First-principles data

PBE gives BiY$_{2}$LaSe$_{4}$ [#123] (remark: doubtful: the cell and its end members may not have kept one structure) a mixing energy relative to LaY$_{3}$Se$_{4}$ and LaBi$_{3}$Se$_{4}$ in the Pm-3m structure of 45.26 meV atom⁻¹.
PBEsol gives a (11-20) slab of Ge$_{3}$C [#156] (9.0 Å thick) a mean nearest-neighbour distance of 2.091 Å, a height difference between the highest and lowest nuclei in the film of 8.811 Å and a minimum nearest-neighbour distance of 1.901 Å.
r²SCAN predicts that a 2D form of MoVTaO$_{8}$ has a mean nearest-neighbour distance of 1.753 Å, a vertical height h between the lowest and highest atoms of 4.492 Å, a lattice parameter a of 3.694 Å, a cell length b of 18.95 Å and an average Ta nearest-neighbor distance of 1.709 Å.
r²SCAN predicts that a neutral carbon interstitial in R8 Ge (32-atom simulation cell, with respect to the elemental phases) (remark: doubtful: it includes the strain energy of another functional's geometry) has an energy of formation of 2.88 eV.
r²SCAN gives a (0001) slab of 2H-Ag (7.1 Å thick) a calculated band gap E$_{g}$ of 0.00 eV. Measurements on bulk Ag (Fm-3m) find a band gap of 0 eV (a metal, no gap).
optB88-vdW gives a sheet of HfZrO4 a calculated band gap E$_{g}$ of 4.35 eV.
r²SCAN gives a 2D form of ordered Mg$_{0.5}$Zn$_{0.5}$Cl$_{2}$ a CBM depth below vacuum of 2.97 eV.
SevenNet-0 (machine-learned potential) predicts that VTiSi$_{4}$ [#22] has a Hill shear modulus of 59.12 GPa and a VRH-averaged elastic modulus E of 158.7 GPa.
optB88-vdW predicts that a silver substitutional on mercury in B2 HgLi (1/16 substitution) (remark: doubtful) has a substitutional energy of 0.25 eV.
PET-MAD-S 1.6 (machine-learned potential) predicts that WTaHf$_{3}$C$_{5}$ [#44] has a formation energy from the elements of -0.81 eV atom⁻¹.
r²SCAN+rVV10 gives a sheet of Ge2Sb2Se5 [P-3m1] (2 layers) a CBM depth below vacuum of 4.61 eV.
PBEsol gives a (100) slab of TiZrGeSi$_{3}$ [#5] (8.7 Å thick) a mean nearest-neighbour distance of 2.533 Å, a height difference between the highest and lowest nuclei in the film of 6.753 Å and a minimum nearest-neighbour distance of 2.422 Å.
optB88-vdW predicts that a sheet of TaSnSe4 [P2/m] (1 layer) has a formation energy from the elements of -0.45 eV atom⁻¹.
r²SCAN+D3(BJ) gives zinc-blende CdSe [F-43m] a v$_{L}$ (polycrystal) of 3.637 km/s, a polycrystalline shear wave velocity of 1.632 km/s and an elastic Debye temperature θ$_{D}$ of 179.8 K. Measurements on CdSe (P63mc) find a longitudinal speed of sound of 3.86 km/s (single crystal, 300 K, piezoelectrically active mode), a transverse speed of sound of 1.54 km/s (single crystal, 300 K, piezoelectrically active shear mode) and a Debye temperature of 180 K.
PBE+rVV10L gives a neutral vacancy on the germanium sublattice (site 2 of 3) in Si$_{2}$CGe [#8] (24-atom simulation cell, with respect to the elemental phases) (remark: doubtful: it includes the strain energy of another functional's geometry) an energy of formation of 0.14 eV.
PET-MAD-S 1.6 (machine-learned potential) predicts that WTiZr$_{2}$Si$_{8}$ [#21] has a formation energy from the elements of -0.41 eV atom⁻¹.
PBE gives a (11-20) film of LiGaTe2 (about 11 Å thick (on the ordered crystal's own axes)) an ionization energy of 5.20 eV.
PBEsol predicts that an iron substitutional on tungsten in WNbC [#156] (1/9 substitution) has a lattice parameter a of 3.069 Å, a unit cell dimension c of 4.738 Å, an average of the 3 shortest interatomic distances from the doping site of 2.023 Å and a volumetric strain based on volume per atom of -1.059 %.
revPBE+D3(BJ) predicts that BiIn$_{2}$Ag$_{3}$O$_{6}$ [#12] has a calculated band gap E$_{g}$ of 1.81 eV.
PBE+D3(BJ) predicts that SnHfS$_{2}$Se$_{2}$ [#6] (remark: doubtful) has a Hill shear modulus of 19.16 GPa, a VRH-averaged elastic modulus E of 48.22 GPa and a polycrystalline Poisson's ratio ν (Hill average) of 0.259.
LDA gives a (11-20) slab of SnPbTe$_{2}$ [#166] (8.9 Å thick) an ionization energy of 4.73 eV.
WC gives a 2D form of MoTaTe$_{4}$ (remark: doubtful) an electronic density of states near the Fermi level (within about 0.4 eV) of 0.598 states/eV per atom.
PBE gives ordered Sn$_{0.5}$Ge$_{0.5}$ [#44] (remark: doubtful) an electronic density of states near the Fermi level (within about 0.2 eV) of 0.060 states/eV per atom.
LDA gives a (001) slab of ordered Hf$_{0.2}$Ti$_{0.8}$N [#71] (7.6 Å thick) an electronic density of states near the Fermi level (within about 0.2 eV) of 0.527 states/eV per atom.
PBEsol gives a (001) slab of C49 HfSi$_{2}$ [#63] (7.3 Å thick) a mean nearest-neighbour distance of 2.514 Å, a height difference between the highest and lowest nuclei in the film of 5.704 Å and a minimum nearest-neighbour distance of 2.390 Å.
PBE+D3(BJ) gives Ca$_{2}$SrF$_{6}$ [#71] a conduction-band effective mass of 0.54 m0.
MACE-MPA-0 (machine-learned potential) predicts that HfSnGe2O8 [I-4] has an elastic constant C$_{44}$ of 47.94 GPa, a polycrystalline Poisson's ratio ν (Hill average) of 0.338, a v$_{L}$ (polycrystal) of 6.282 km/s, a polycrystalline shear wave velocity of 3.110 km/s and an elastic Debye temperature θ$_{D}$ of 472.6 K.
PBE gives Mg6SiSnGe [Imm2] a polycrystalline shear wave velocity of 3.631 km/s and an elastic Debye temperature θ$_{D}$ of 417.9 K.
r²SCAN predicts that NbTaLiNaO$_{6}$ [#5] (remark: doubtful: it includes the strain energy of another functional's geometry) has a mixing energy relative to Li$_{2}$TaNbO$_{6}$ and Na$_{2}$TaNbO$_{6}$ in the C2 structure of -0.992 meV atom⁻¹.
PBE gives Ag$_{4}$SrAs$_{2}$ [#166] an atomic volume of 21.4 Å³/atom.
PBEsol gives the (001) surface of ZrSi2 [Cmcm] (9.1 Å film) a mean nearest-neighbour distance of 2.527 Å, a height difference between the highest and lowest nuclei in the film of 7.554 Å and a minimum nearest-neighbour distance of 2.367 Å.
PBE gives a (100) slab of MoP$_{2}$ [#12] (3.7 Å thick) a vacuum work function of 4.56 eV.